Calculated properties

bare rutile SnO2(110), ordered monolayer of the thiol C6H6S (R-SH → RS* + H*, R = phenyl, H* on a surface anion) by BEEF-vdW on rev-vdW-DF2 geometries (remark: not checked against measurements; sensitive to the slab's thickness; a small difference, which magnifies errors) -> incremental reaction energy per added molecule (2.33 → 3.11 nm⁻², negative if exothermic) -0.7 eV, incremental reaction energy per added molecule (3.11 → 4.66 nm⁻², negative if exothermic) 0.3 eV